r2SCAN meta-GGA predicts that hexagonal FeGa intermetallic [P6/mmm] has a maximum local moment m<sub>max</sub> of 2.38 Bohr magnetons, a magnetisation μ<sub>0M</sub> of 0.00 T, an absolute value of the spin polarization at E<sub>F</sub> of 0.00 % and an energy by which FM order is favored over the best competing order of -35 meV per magnetic atom.
r2SCAN+rVV10 gives monoclinic Ba<sub>2</sub>PbTeO<sub>6</sub> [C2/m] a formation energy per atom of -2.18 eV/atom.
r2SCAN meta-GGA predicts that the (101) face of tetragonal MgGa<sub>2</sub>SnN<sub>4</sub> (magnesium gallium tin nitride) [P-42<sub>1</sub>c] has a γ<sub>surf</sub> of 2.10 J/m².
r2SCAN meta-GGA gives monoclinic Y<sub>5</sub>Ni<sub>2</sub> intermetallic [C2/c] a D<sub>calc</sub> of 5.20 g/cm^3, a signed distance to the hull of all other phases (positive above) of 6 meV atom⁻¹, a crystal binding energy relative to isolated atoms of 4.50 eV/atom and an electronic density of states at the Fermi level N(E<sub>F</sub>) of 1.12 per eV per atom.
r2SCAN+rVV10 gives Sn2OF2 [C2/m] a formation energy per atom of -2.04 eV/atom.
the study of doping limits (r2SCAN, against HSE06's band edges) predicts that orthorhombic AgMg<sub>2</sub>GaSe<sub>4</sub> (silver magnesium gallium selenide) [Pmn2<sub>1</sub>] has a p-type doping limit above the VBM of 0.71 eV, an n-type doping limit (E<sub>CBM</sub> − E<sub>F</sub>) of 0.55 eV and a doping limit (lesser of n-type and p-type) of 0.55 eV.
r2SCAN meta-GGA predicts that the (201) surface of CaMgZnP2 [P2/m] has a γ<sub>surf</sub> of 0.61 J/m².
r2SCAN+rVV10 gives tetragonal ordered Mg<sub>0.75</sub>Zn<sub>0.25</sub>Se(102) [I-42m] a γ<sub>surf</sub> of 0.61 J/m².